DFT results

According to r2SCAN molecular dynamics, a PKA on the B sublattice of boron nitride (F4̄3m, cubic) (bonded to 4 N, 184-atom cell at 0 K, kicked along [1 1 0.17], 28° from pointing at a bonded neighbour, on a line that passes 0.3 Å from the B atom 2.5 Å ahead, one trajectory after a recoil of 51.4 eV) has a number of surviving B vacancies of 1, a number of surviving N vacancies of 0.00, a number of surviving interstitials, off-site atoms and antisites of 1, a number of atoms relocated to another lattice site of their own species of 0.00 and a final PKA distance d_final from its starting site of 3.0 Å.